DFT results

1. melt-quenched amorphous InGaZnO4 (quench rate 270 K/ps), O atom (bonded to 2 In and 1 Zn at 1.86 to 2.08 Å), pristine structure from quench run 2: HSE06 on r²SCAN geometries (remark: such values missed their lab check; a learned potential made the glass) quadrupole coupling C_Q of ¹⁷O 4.88 MHz